Simulation summary

At the rVV10 level, ordered HgTeSe1.5S0.5 in No. 8 (+1.5% biaxial strain in the (001) plane) (remark: without LO-TO splitting) shows a maximum zone-center phonon frequency (no LO-TO splitting) of 269 1/cm.

At the r²SCAN+D3(BJ) level, PtSnS2Se2 in No. 6 (at 6 GPa) (remark: without LO-TO splitting) shows a maximum zone-center phonon frequency (no LO-TO splitting) of 342 1/cm.

At the PET-OMAD-S (machine-learned potential) level, BeSiSb2 in No. 122 (remark: without LO-TO splitting) shows a maximum zone-center phonon frequency (no LO-TO splitting) of 513 1/cm.

According to DFT (PBEsol), AuCu4In in No. 216 (remark: without LO-TO splitting) has a maximum zone-center phonon frequency (no LO-TO splitting) of 322 1/cm.

According to DFT (PBEsol), Au2ZnGeTe4 in No. 82 (remark: without LO-TO splitting) has a maximum zone-center phonon frequency (no LO-TO splitting) of 206 1/cm.

At the r2SCAN meta-GGA level, yttrium oxyselenide (Y2O2Se) in No. 164 (remark: without LO-TO splitting) shows a maximum zone-center phonon frequency (no LO-TO splitting) of 465 1/cm.

At the DFT (PBEsol) level, Al3PAs2 in No. 156 (remark: without LO-TO splitting) shows a maximum zone-center phonon frequency (no LO-TO splitting) of 427 1/cm.

According to DFT (PBEsol), CdPb4S2Se3 in No. 44 (on the lattice of CdHg4S2Se3) (remark: without LO-TO splitting) has a maximum zone-center phonon frequency (no LO-TO splitting) of 278 1/cm.

According to r2SCAN meta-GGA, Li2TaBiO6 in No. 146 (remark: without LO-TO splitting) has a maximum zone-center phonon frequency (no LO-TO splitting) of 792 1/cm.

According to r2SCAN meta-GGA, LaYRu2Co2B4 in No. 21 (remark: without LO-TO splitting) has a maximum zone-center phonon frequency (no LO-TO splitting) of 730 1/cm.

According to HSE06 hybrid DFT, YNi2GeAs in No. 107 (on the lattice of YNi2GeP) (remark: without LO-TO splitting) has a maximum zone-center phonon frequency (no LO-TO splitting) of 293 1/cm.

According to HSE06 hybrid DFT, Mo2IrZn in P4/mmm (on the lattice of Fe2IrZn) (remark: without LO-TO splitting) has a maximum zone-center phonon frequency (no LO-TO splitting) of 295 1/cm.

According to MACE-MPA-0 (machine-learned potential), V2Mo3 in No. 166 (remark: without LO-TO splitting) has a maximum zone-center phonon frequency (no LO-TO splitting) of 259 1/cm.

At the DFT (PBEsol) level, PbGe7 in No. 156 (remark: without LO-TO splitting) shows a maximum zone-center phonon frequency (no LO-TO splitting) of 267 1/cm.

At the DFT (PBEsol) level, La6As2PSb3 in No. 12 (remark: without LO-TO splitting) shows a maximum zone-center phonon frequency (no LO-TO splitting) of 207 1/cm.

At the HSE06+D3 level, Au2SiSe3 in Cmc21 (remark: without LO-TO splitting) shows a maximum zone-center phonon frequency (no LO-TO splitting) of 450 1/cm.